Calculated properties

According to r2SCAN+rVV10, SrLa5Te6 (C2/m) has an avg. Bader charge (Sr) of 1.40 e, an avg. Bader charge (La) of 1.51 e and an avg. Bader charge (Te) of -1.49 e. According to DFT (r2SCAN), SrGeN (P4/nmm) has an avg. Bader charge (Sr) of 1.46 e, an avg. Bader charge (Ge) of 0.28 e and an avg. Bader charge (N) of -1.74 e. At the DFT (r2SCAN) level, Ce₂Pa₂O₇ (Fd3̄m) shows an avg. Bader charge (Ce) of 2.15 e, an avg. Bader charge (Pa) of 2.50 e and an avg. Bader charge (O) of -1.33 e. At the DFT (r2SCAN) level, VMnRu₂ (P4/mmm) shows an avg. Bader charge (V) of 1.16 e, an avg. Bader charge (Mn) of 0.66 e and an avg. Bader charge (Ru) of -0.91 e. According to DFT (r2SCAN), Ca₂MgRh₃ (P6₃/mmc) has an avg. Bader charge (Ca) of 1.30 e, an avg. Bader charge (Mg) of 1.48 e and an avg. Bader charge (Rh) of -1.36 e. At the DFT (r2SCAN) level, Zn₆Ga (R3̄) shows an avg. Bader charge (Zn) of 0.01 e and an avg. Bader charge (Ga) of -0.04 e. At the r2SCAN+rVV10 level, 1T-PdSe₂ shows an avg. Bader charge (Pd) of 0.27 e and an avg. Bader charge (Se) of -0.14 e. At the DFT (r2SCAN) level, Pd₆Cu₅P (Immm) shows an avg. Bader charge (Pd) of -0.20 e, an avg. Bader charge (Cu) of 0.23 e and an avg. Bader charge (P) of 0.08 e. At the DFT (r2SCAN) level, MgF2 (Imma) shows an avg. Bader charge (Mg) of 1.80 e and an avg. Bader charge (F) of -0.90 e. According to DFT (r2SCAN), NaAcW₂O₈ (I4̄) has an avg. Bader charge (Na) of 0.91 e, an avg. Bader charge (Ac) of 2.42 e, an avg. Bader charge (W) of 2.98 e and an avg. Bader charge (O) of -1.16 e. According to r2SCAN+U, Er₅Mo₂O₁₂ (C2) has an avg. Bader charge (Er) of 2.21 e, an avg. Bader charge (Mo) of 2.40 e and an avg. Bader charge (O) of -1.32 e. According to r2SCAN+U+rVV10, Ni₂I₃Cl (C2/m) has an avg. Bader charge (Ni) of 0.87 e, an avg. Bader charge (I) of -0.37 e and an avg. Bader charge (Cl) of -0.62 e. At the r2SCAN+U level, SrPuO₄ (C2/m) shows an avg. Bader charge (Sr) of 1.64 e, an avg. Bader charge (Pu) of 2.70 e and an avg. Bader charge (O) of -1.09 e. At the DFT (r2SCAN) level, CoRh₂Se₄ (C2/m) shows an avg. Bader charge (Co) of 0.80 e, an avg. Bader charge (Rh) of 0.30 e and an avg. Bader charge (Se) of -0.35 e. At the DFT (r2SCAN) level, Mn₂Pd₆B (Fm3̄m) shows an avg. Bader charge (Mn) of 0.97 e, an avg. Bader charge (Pd) of -0.39 e and an avg. Bader charge (B) of 0.38 e. According to DFT (r2SCAN), Y₆Si₂TeS₃ (C2/m) has an avg. Bader charge (Y) of 1.74 e, an avg. Bader charge (Si) of -2.13 e, an avg. Bader charge (Te) of -1.43 e and an avg. Bader charge (S) of -1.59 e. At the DFT (r2SCAN) level, Ag₃RhF₈ (C222) shows an avg. Bader charge (Ag) of 1.06 e, an avg. Bader charge (Rh) of 1.82 e and an avg. Bader charge (F) of -0.62 e. According to DFT (r2SCAN), CaPtGa₂Al (Imm2) has an avg. Bader charge (Ca) of 1.42 e, an avg. Bader charge (Pt) of -2.21 e, an avg. Bader charge (Ga) of -0.38 e and an avg. Bader charge (Al) of 1.55 e. According to DFT (r2SCAN), HfRuGe (P6̄2m) has an avg. Bader charge (Hf) of 1.69 e, an avg. Bader charge (Ru) of -0.84 e and an avg. Bader charge (Ge) of -0.85 e. According to DFT (r2SCAN), BiGaV2O8 (P-3m1) has an avg. Bader charge (Bi) of 2.10 e, an avg. Bader charge (Ga) of 2.09 e, an avg. Bader charge (V) of 2.27 e and an avg. Bader charge (O) of -1.09 e. According to DFT (r2SCAN), TaRh₆Sn (P4/mmm) has an avg. Bader charge (Ta) of 1.64 e, an avg. Bader charge (Rh) of -0.42 e and an avg. Bader charge (Sn) of 0.87 e. At the r2SCAN+rVV10 level, BiNi₂Te₃ (R3̄m) shows an avg. Bader charge (Bi) of 0.37 e, an avg. Bader charge (Ni) of -0.05 e and an avg. Bader charge (Te) of -0.09 e. According to r2SCAN+rVV10, C₂₂H₂₂Cl₂CuN₂O₈S₂ (P1̄) has an avg. Bader charge (N) of -1.31 e, an avg. Bader charge (H) of 0.08 e, an avg. Bader charge (Cu) of 1.01 e, an avg. Bader charge (C) of 0.07 e, an avg. Bader charge (O) of -1.05 e and an avg. Bader charge (S) of 0.07 e. According to r2SCAN+U, LiFe(PO₄)(OH) (P1̄) has an avg. Bader charge (Li) of 0.91 e, an avg. Bader charge (Fe) of 2.04 e, an avg. Bader charge (H) of 0.61 e, an avg. Bader charge (P) of 3.88 e and an avg. Bader charge (O) of -1.49 e.